Calculated properties

At the HISS level, a N vacancy defect (Vac_N) in cubic BN (spin-polarized, total moment 0 μB at charge state +3 and 1 μB at charge state +2) (remark: this method missed its lab check) shows a trap level Et − Ev (3+/2+) of 1.02 eV and a trap depth Ec − Et (3+/2+) of 5.63 eV.

According to HSE06, a Sr atom occupying a Nb lattice site (Sr_Nb) in B-Nb2O5 (C2/c) (remark: the host's gap is unsure) has a trap level Et − Ev (3+/+) of 1.17 eV, a trap depth Ec − Et (3+/+) of 2.92 eV, a trap level Et − Ev (-/3-) of 1.88 eV and a trap depth Ec − Et (-/3-) of 2.20 eV.

According to HSE06, W on Zr's site in monoclinic ZrO2 (P21/c) (remark: spin-orbit coupling matters here, and is left out; less sure for a partly filled d or f shell; a charge may not be stable; the host's gap may be too narrow) has a trap level Et − Ev (3-/4-) of 5.23 eV and a trap depth Ec − Et (3-/4-) of 0.05 eV.

According to r2SCAN with HSE06 band edges, a Rh atom occupying a Li lattice site (Rh_Li) in ferroelectric NbLiO3 (R3c) (remark: less sure for a partly filled d or f shell; the host's gap is unsure) has a trap level Et − Ev (4+/3+) of 1.34 eV, a trap depth Ec − Et (4+/3+) of 3.69 eV, a trap level Et − Ev (3+/2+) of 1.75 eV, a trap depth Ec − Et (3+/2+) of 3.28 eV, a trap level Et − Ev (2+/0) of 3.77 eV and a trap depth Ec − Et (2+/0) of 1.26 eV.

At the G₀W₀@r2SCAN + r2SCAN+rVV10 relaxation energies level, H in an interstitial position (H_i) in ordered Mg0.75Cd0.25Te (P-43m) (alloy with ordered site occupancies) (remark: a lower state may be missing; spin-orbit coupling matters here, and is left out; the host's gap may be too narrow; not converged with the cell's size; not checked against measurements) shows a trap level Et − Ev (+/-) of 1.62 eV.

At the r2SCAN level, the F-Zn pair (F_N–Zn_Ga) in wurtzite GaN (P63mc) (minimum-energy configuration at every charge state) (remark: one charge would lose its carrier to a band; not checked against measurements) shows a trap level Et − Ev (+/-) of 2.55 eV, a pressure dependence of the (+1/-1) level above EV, d(ET − EV)/dP of -1 meV/GPa and a d(EC − ET)/dp, +1/-1 level of 36 meV/GPa.

According to DD-RSH-CAM, a Na atom occupying an Al lattice site (Na_Al) in ordered AlSb0.125As0.875 (F-43m) (ordered alloy, 16e site, CN = 4 (As), mean bond 2.48 Å) has a trap level Et − Ev (-/2-) of 0.77 eV and a trap depth Ec − Et (-/2-) of 1.01 eV.

At the r2SCAN+rVV10 with HSE06 band edges level, a Li atom occupying an Al lattice site (Li_Al) in ordered AlSb0.75As0.25 (P-43m) (alloy with ordered site occupancies) (remark: spin-orbit coupling matters here, and is left out) shows a trap level Et − Ev (-/2-) of 0.61 eV and a trap depth Ec − Et (-/2-) of 0.81 eV.